Computed values

formula; symmetry; theory; result
Ir2Ni; #164; PBEsol; "direction-averaged ρλ 4.531 10⁻¹⁶ Ω m²; product of resistivity and electron mean free path in the ab plane 4.407 10⁻¹⁶ Ω m²; c-axis resistivity scaling figure of merit (ρ_0λ) 4.799 10⁻¹⁶ Ω m²"
ZnPt2Ir; #123; PBEsol; "direction-averaged ρλ 7.278 10⁻¹⁶ Ω m²; product of resistivity and electron mean free path in the ab plane 7.370 10⁻¹⁶ Ω m²; c-axis resistivity scaling figure of merit (ρ_0λ) 7.100 10⁻¹⁶ Ω m²; Poisson's ratio (Voigt–Reuss–Hill average) 0.340; longitudinal sound velocity v_l (polycrystalline) 4.566 km s⁻¹; transverse sound velocity v_t of the polycrystalline aggregate 2.250 km s⁻¹"